First-principles data

Q: What does DFT-r2SCAN give for ZrPbO4 (space group I41/a)?
A: The density is 8.243 g/cm³, the mean distance to the nearest neighbour is 2.096 Å, the lattice constant a is 5.209 Å, the lattice constant c is 10.76 Å and the mean distance from the Pb site to its 4 nearest neighbours is 2.089 Å.

Q: What does DFT-r2SCAN give for BiLuAg2Te4 (space group P2/m)?
A: The density is 7.931 g/cm³, the mean distance to the nearest neighbour is 3.042 Å, the lattice constant a is 7.446 Å, the lattice constant b is 4.368 Å, the lattice constant c is 7.587 Å and the β of the conventional cell is 109.6 °.

Task: estimate the DFT-r2SCAN result for Ga6Cu2ZnTi3 (space group C2/m).
Answer: density 7.231 g/cm³, mean distance to the nearest neighbour 2.696 Å, lattice constant a 9.380 Å, lattice constant b 5.526 Å, lattice constant c 6.689 Å and β of the conventional cell 91.80 °

Q: What does DFT-PBEsol give for Ga2PdCuSr (space group I-4m2)?
A: The density is 6.863 g/cm³, the mean distance to the nearest neighbour is 2.650 Å, the lattice constant a is 4.402 Å, the lattice constant c is 9.914 Å and the mean distance from the Cu site to its 4 nearest neighbours is 2.484 Å.

Q: What does DFT-r2SCAN give for AlCdPSe (space group R3m)?
A: The density is 4.323 g/cm³, the mean distance to the nearest neighbour is 2.441 Å, the lattice constant a is 4.019 Å, the lattice constant c is 20.55 Å and the mean distance from the P site to its 4 nearest neighbours is 2.441 Å.

Task: estimate the DFT-HSE06 result for HgMgGe2P4 (space group I-4).
Answer: density 4.629 g/cm³, mean distance to the nearest neighbour 2.386 Å, lattice constant a 5.734 Å, lattice constant c 10.78 Å and mean distance from Ge to its 4 nearest neighbours 2.334 Å

Q: What does r2SCAN+D3(BJ) give for Au2SnTe3 (space group Cmc21) (remark: doubtful: the cells may differ in a second way, such as a distortion that only some of them made, so their differences needn't come from the stated change)?
A: The density is 7.736 g/cm³, the mean distance to the nearest neighbour is 2.718 Å, the lattice constant a is 13.40 Å, the lattice constant b is 7.746 Å, the lattice constant c is 7.406 Å and the mean distance from the Sn site to its 4 nearest neighbours is 2.816 Å.

Task: estimate the DFT-r2SCAN result for MgY3C (space group Pm-3m).
Answer: density 4.042 g/cm³, mean distance to the nearest neighbour 2.703 Å, lattice constant a 4.993 Å and mean distance from the C site to its 6 nearest neighbours 2.497 Å

Q: What does r2SCAN+D3(BJ) give for Bi2Se3 (space group P-3m1)?
A: The density is 7.363 g/cm³, the mean distance to the nearest neighbour is 2.894 Å, the lattice constant a is 4.136 Å, the lattice constant c is 9.969 Å and the mean distance from the Bi site to its 6 nearest neighbours is 2.961 Å.
Experimentally, Bi2Se3 (R-3m) has a density of 7.51 g/cm³ (298 K).

Task: estimate the DFT-r2SCAN result for Al5Mo3 (space group Cmmm).
Answer: density 5.853 g/cm³, mean distance to the nearest neighbour 2.636 Å, lattice constant a 8.094 Å, lattice constant b 8.353 Å, lattice constant c 3.548 Å and mean distance from the Mo site to its 12 nearest neighbours 2.791 Å

Q: What does DFT-r2SCAN give for Sn2Ir2Al (space group P-3m1)?
A: The density is 11.89 g/cm³, the mean distance to the nearest neighbour is 2.681 Å, the lattice constant a is 4.352 Å, the lattice constant c is 5.525 Å and the mean distance from the Al site to its 6 nearest neighbours is 2.659 Å.

Task: estimate the DFT-r2SCAN result for LuSbS4 (space group C2/c).
Answer: density 5.249 g/cm³, mean distance to the nearest neighbour 2.445 Å, lattice constant a 8.771 Å, lattice constant b 13.97 Å, lattice constant c 6.203 Å and β of the conventional cell 135.0 °

Q: What does DFT-r2SCAN give for Y2Cu3Zn (space group R-3m)?
A: The density is 6.929 g/cm³, the mean distance to the nearest neighbour is 2.770 Å, the lattice constant a is 5.313 Å, the lattice constant c is 12.76 Å and the mean distance from the Cu site to its 12 nearest neighbours is 2.867 Å.

Task: estimate the DFT-r2SCAN result for V2Ni (space group P-3m1).
Answer: density 7.266 g/cm³, mean distance to the nearest neighbour 2.461 Å, lattice constant a 4.107 Å, lattice constant c 5.025 Å and mean distance from the Ni site to its 8 nearest neighbours 2.530 Å

Task: estimate the DFT-r2SCAN result for La2YScO6 (space group P-6m2).
Answer: density 4.282 g/cm³, mean distance to the nearest neighbour 2.264 Å, lattice constant a 6.070 Å, lattice constant c 6.169 Å, mean distance from Y to its 6 nearest neighbours 2.275 Å and mean distance from Sc to its 6 nearest neighbours 2.215 Å

Task: estimate the DFT-r2SCAN result for La2Si (space group Cmcm).
Answer: density 5.463 g/cm³, mean distance to the nearest neighbour 3.108 Å, lattice constant a 4.448 Å, lattice constant b 12.46 Å, lattice constant c 6.710 Å and mean distance from the La site to its first shell of neighbours 3.484 Å

Task: estimate the DFT-r2SCAN result for SiC2P4 (space group Pn-3m).
Answer: density 0.844 g/cm³, mean distance to the nearest neighbour 1.705 Å, lattice constant a 8.848 Å and mean distance from the P site to its first shell of neighbours 1.620 Å

Q: What does DFT-HSE06 give for CoAg2Br4 (space group I-42m)?
A: The density is 4.329 g/cm³, the mean distance to the nearest neighbour is 2.513 Å, the lattice constant a is 6.358 Å, the lattice constant c is 11.28 Å and the mean distance from Ag to its 4 nearest neighbours is 2.724 Å.

Q: What does DFT-r2SCAN give for V4Ta2C3N3 (space group P3m1)?
A: The density is 9.401 g/cm³, the mean distance to the nearest neighbour is 2.094 Å, the lattice constant a is 2.904 Å, the lattice constant c is 15.57 Å and the mean distance from the V site to its 6 nearest neighbours is 2.092 Å.

Q: What does DFT-r2SCAN give for YLi2NaSb2 (space group P-3m1)?
A: The density is 4.485 g/cm³, the mean distance to the nearest neighbour is 2.866 Å, the lattice constant a is 4.622 Å, the lattice constant c is 7.390 Å and the mean distance from the Sb site to its 3 nearest neighbours is 2.768 Å.

Task: estimate the DFT-HSE06 result for Ag2CdSiSe4 (space group Pmn21).
Answer: density 5.382 g/cm³, mean distance to the nearest neighbour 2.417 Å, lattice constant a 8.111 Å, lattice constant b 7.383 Å, lattice constant c 6.927 Å and mean distance from Se to its nearest neighbour 2.287 Å

Task: estimate the DFT-r2SCAN result for GaInNa2S4 (space group I-4).
Answer: density 3.024 g/cm³, mean distance to the nearest neighbour 2.429 Å, lattice constant a 6.400 Å, lattice constant c 9.618 Å and mean distance from the Na site to its 4 nearest neighbours 2.777 Å

Task: estimate the DFT-r2SCAN result for Al2Ga2P2BiSb (space group Pmm2).
Answer: density 4.852 g/cm³, mean distance to the nearest neighbour 2.484 Å, lattice constant a 4.129 Å, lattice constant b 8.257 Å, lattice constant c 5.882 Å and mean distance from the Bi site to its 4 nearest neighbours 2.671 Å

Q: What does DFT-r2SCAN give for MnPtNi2 (space group I-4m2)?
A: The density is 12.04 g/cm³, the mean distance to the nearest neighbour is 2.613 Å and the mean distance from Mn to its 12 nearest neighbours is 2.617 Å.

Q: What does DFT-r2SCAN give for PbHgAg2S2Te2 (space group Fmm2)?
A: The density is 6.548 g/cm³, the mean distance to the nearest neighbour is 2.617 Å, the lattice constant a is 8.524 Å, the lattice constant b is 8.955 Å, the lattice constant c is 12.53 Å and the mean distance from the Pb site to its 4 nearest neighbours is 2.753 Å.

Q: What does DFT-r2SCAN give for TlNaSe2 (space group R-3m)?
A: The density is 6.303 g/cm³, the mean distance to the nearest neighbour is 2.900 Å, the lattice constant a is 4.094 Å, the lattice constant c is 20.98 Å and the mean distance from the Se site to its 6 nearest neighbours is 2.942 Å.

Task: estimate the DFT-HSE06 result for In2SrBa2P4 (space group C2/m).
Answer: density 4.683 g/cm³, mean distance to the nearest neighbour 2.763 Å, lattice constant a 16.42 Å, lattice constant b 4.233 Å, lattice constant c 7.745 Å and β of the conventional cell 109.4 °

Q: What does DFT-r2SCAN give for Mo2GaC (space group P-6m2)?
A: The density is 8.721 g/cm³, the mean distance to the nearest neighbour is 2.314 Å, the lattice constant a is 2.912 Å, the lattice constant c is 7.096 Å and the shortest distance from Mo to another atom is 2.168 Å.
Experiment gives Mo2GaC (P63/mmc) a density of 8.79 g/cm³ (theoretical density from lattice parameters).

Task: estimate the DFT-r2SCAN result for Lu3InC2F4 (space group Cm).
Answer: density 8.891 g/cm³, mean distance to the nearest neighbour 2.270 Å, lattice constant b 3.595 Å, lattice constant c 6.207 Å, β of the conventional cell 116.4 ° and mean distance from the In site to its 6 nearest neighbours 2.486 Å

Task: estimate the DFT-r2SCAN result for SnMg2GeAs4 (space group I-4).
Answer: density 4.289 g/cm³, mean distance to the nearest neighbour 2.507 Å, lattice constant a 6.017 Å, lattice constant c 11.54 Å, mean distance from Ge to its 4 nearest neighbours 2.441 Å and mean distance from Sn to its 4 nearest neighbours 2.617 Å

Task: estimate the DFT-r2SCAN result for Rh2CoY2Ge (space group C2/m).
Answer: density 8.410 g/cm³, mean distance to the nearest neighbour 2.630 Å, lattice constant a 8.592 Å, lattice constant b 5.561 Å, lattice constant c 4.904 Å and β of the conventional cell 119.7 °

Q: What does DFT-r2SCAN give for SrP6 (space group Fddd)?
A: The density is 3.077 g/cm³, the mean distance to the nearest neighbour is 2.335 Å, the lattice constant a is 5.074 Å, the lattice constant b is 11.82 Å, the lattice constant c is 19.69 Å and the mean distance from the P site to its first shell of neighbours is 2.215 Å.